According to HSE06 hybrid DFT, ZrCaN2 in R-3m has a calculated band gap of 1.4 eV.

At the HSE06 hybrid DFT level, BiAgSiTe4 in I-4 shows a calculated band gap of 0.0 eV.

According to DD-r²SCANH with spin-orbit coupling, Cu4AgLuS4 in P2/c has a calculated band gap of 1.7 eV.

According to HSE06 hybrid DFT, Bi2PtI2 in I4/m has a calculated band gap of 0.0 eV.